DFT results

| Formula | Case | Functional | Result |
|---|---|---|---|
| P21/c Hf₀.₅Zr₀.₅O₂ with 25% of the cations replaced by Ti | stress-free, one quasi-random Hf12Zr12Ti8O64 cell | r2SCAN+rVV10 | monoclinic cell angle 99.2 degrees; V per cation 33.37 Å³ |
| P21/c Hf₀.₅Zr₀.₅O₂ with 6.25% of the cations replaced by Ti | clamped to the polar phase's (001) plane at +1% biaxial strain, in its own lowest orientation, one quasi-random Hf15Zr15Ti2O64 cell | r2SCAN+rVV10 | monoclinic cell angle 99.0 degrees; V per cation 34.49 Å³; σ∥ (mean in-plane stress, tensile positive) 3.9 GPa |
| monoclinic ZrO₂, space group P21/c, doped with cadmium (9.38% of cation sites) and containing 4.69% compensating oxygen vacancies | stress-free, one quasi-random Zr29Cd3O61 cell | r2SCAN+rVV10 | monoclinic cell angle 98.3 degrees; V per cation 35.29 Å³ |
| Al-Ta co-doped m-ZrO₂ (P21/c), 6.25 cat% Al and 6.25 cat% Ta | stress-free, one quasi-random Zr28Al2Ta2O64 cell | r2SCAN+rVV10 | monoclinic cell angle 98.9 degrees; V per cation 34.55 Å³ |
| monoclinic (P21/c) HfO2 with Bi on 6.25% of the cation sites and compensating vacancies on 1.56% of the O sites | stress-free, one quasi-random Hf30Bi2O63 cell | r2SCAN+rVV10 | monoclinic cell angle 98.9 degrees; V per cation 34.68 Å³ |